{"compound": "Mn3Si", "space_group": "Pm-3m", "system": "on the lattice of Mn3Ge", "method": "DFT-r2SCAN", "Debye temperature (elastic) [K]": 495.1}